DFT results

Task: estimate the r2SCANh result for ordered Ba0.5Sr0.5Cl2 in P4/mmm.
Answer: average volume per atom 30.6 Å3/atom